Simulation summary

crystal  space group  functional  remark  formation energy [eV/atom]
Pd7W  I4/mmm  PET-OMat-S (machine-learned potential)  -  -0.1
PtY5S4  I4/mmm  r2SCAN-L  doubtful: it includes the strain energy of another functional's geometry  -2.0
SnZr4PN2  P-6m2  hybrid DFT (HSE06)  doubtful: it includes the strain energy of another functional's geometry  -1.4
ZnCa2NSb  P21/m  DFT (r2SCAN)  -  -0.9
Co4Fe  P-6m2  DFT-LDA  doubtful: it includes the strain energy of another functional's geometry  0.0
ordered Al0.5In0.5P0.25As0.25Sb0.5  Amm2  WC  -  -0.2
WTa3C3  R3m  vdW-DF-C09  doubtful: it includes the strain energy of another functional's geometry  -0.5
Hf3S3Se2Te  Cm  vdW-DF2  doubtful: it includes the strain energy of another functional's geometry  -1.2
CuLi5  Amm2  hybrid DFT (HSE06)  -  0.0
Sn2Mg3Sr3O  P1  DFT (PBEsol)  -  -0.9
TiV2O5  Cmcm  hybrid DFT (HSE06)  -  -3.0
Sn3TiZr4O16  Pmm2  DFT (PBEsol)  -  -2.7
SeS7  P1  r2SCAN+D3(BJ)  -  -0.1
Ti10B3C3Si4  P2/m  DFT (PBEsol)  -  -0.7
HfTiVS4Te2  Cm  rev-vdW-DF2  -  -1.1
Al2Sc6O  Fm-3m  SevenNet-0 (machine-learned potential)  -  -1.0
PtSi2  Pnnm  DFT (PBEsol)  -  -0.5
YTaN2O  Ima2  DFT (r2SCAN)  doubtful: it includes the strain energy of another functional's geometry  -2.2
HfZr4Se7Te3  P3m1  r2SCAN+D3(BJ)-ATM  -  -1.4
AgLaCaTe3  Cmcm  DFT (r2SCAN)  -  -1.4
ordered NbCu2Al0.25Ga0.75  I4/mmm  DFT (r2SCAN)  -  -0.1
Sn4AuCo2  R-3m  SCAN+rVV10  doubtful: it includes the strain energy of another functional's geometry  -0.1
PdScY  P-62m  PET-OMAD-S (machine-learned potential)  -  -0.6
Ti3Si2Ge4  C2  DFT-LDA  doubtful: it includes the strain energy of another functional's geometry  -0.5